Computed values

r2SCAN, from the elastic constants predicts that HfS2 in Pnma has a longitudinal sound speed of a polycrystal of 4.40 km/s, a shear sound speed of a polycrystal of 2.06 km/s and a Debye temperature from the elastic constants of 251 K.
r2SCAN+U, from the elastic constants gives AgNi2TeO6 in P1 a longitudinal sound speed of a polycrystal of 5.87 km/s, a shear sound speed of a polycrystal of 2.88 km/s and a Debye temperature from the elastic constants of 426 K.
r2SCAN, from the elastic constants predicts that AlGeO3 in P-31m has a longitudinal sound speed of a polycrystal of 7.69 km/s, a shear sound speed of a polycrystal of 4.28 km/s and a Debye temperature from the elastic constants of 608 K.
r2SCAN, from the elastic constants predicts that La2(CN2)3 in C2/m has a longitudinal sound speed of a polycrystal of 5.67 km/s, a shear sound speed of a polycrystal of 2.72 km/s and a Debye temperature from the elastic constants of 353 K.
r2SCAN+U, from the elastic constants predicts that K4Fe(P3O9)2·4H2O in P-1 has a longitudinal sound speed of a polycrystal of 4.47 km/s, a shear sound speed of a polycrystal of 2.45 km/s and a Debye temperature from the elastic constants of 341 K.
r2SCAN+U, from the elastic constants predicts that Cu2Nb2O7 in P-1 has a longitudinal sound speed of a polycrystal of 5.03 km/s, a shear sound speed of a polycrystal of 2.74 km/s and a Debye temperature from the elastic constants of 374 K.
r2SCAN, from the elastic constants predicts that AlSiCN in P3m1 has a longitudinal sound speed of a polycrystal of 11.47 km/s, a shear sound speed of a polycrystal of 6.97 km/s and a Debye temperature from the elastic constants of 1047 K.
r2SCAN, from the elastic constants gives chromatite (CaCrO4) a longitudinal sound speed of a polycrystal of 6.18 km/s, a shear sound speed of a polycrystal of 3.13 km/s and a Debye temperature from the elastic constants of 422 K.
r2SCAN, from the elastic constants predicts that β-TaON in P21/c has a longitudinal sound speed of a polycrystal of 6.63 km/s, a shear sound speed of a polycrystal of 3.60 km/s and a Debye temperature from the elastic constants of 539 K.
r2SCAN+rVV10, from the elastic constants predicts that spinel HgAl2S4 has a longitudinal sound speed of a polycrystal of 5.41 km/s, a shear sound speed of a polycrystal of 2.73 km/s and a Debye temperature from the elastic constants of 331 K.
r2SCAN, from the elastic constants gives LuSnSbO6 in P312 a longitudinal sound speed of a polycrystal of 6.09 km/s, a shear sound speed of a polycrystal of 3.35 km/s and a Debye temperature from the elastic constants of 473 K.
r2SCAN, from the elastic constants predicts that Mg3In2S6 in C2/m has a longitudinal sound speed of a polycrystal of 5.65 km/s, a shear sound speed of a polycrystal of 3.37 km/s and a Debye temperature from the elastic constants of 407 K.
r2SCAN, from the elastic constants predicts that β-PtO2 has a longitudinal sound speed of a polycrystal of 5.61 km/s, a shear sound speed of a polycrystal of 2.91 km/s and a Debye temperature from the elastic constants of 429 K.
r2SCAN, from the elastic constants gives Co3Be2B in Cmmm a longitudinal sound speed of a polycrystal of 8.07 km/s, a shear sound speed of a polycrystal of 4.70 km/s and a Debye temperature from the elastic constants of 775 K.
r2SCAN, from the elastic constants gives Mg2ZnS3 in Cmc21 a longitudinal sound speed of a polycrystal of 6.02 km/s, a shear sound speed of a polycrystal of 3.00 km/s and a Debye temperature from the elastic constants of 359 K.
r2SCAN, from the elastic constants predicts that triclinic CaGe2O5 has a longitudinal sound speed of a polycrystal of 6.76 km/s, a shear sound speed of a polycrystal of 3.65 km/s and a Debye temperature from the elastic constants of 532 K.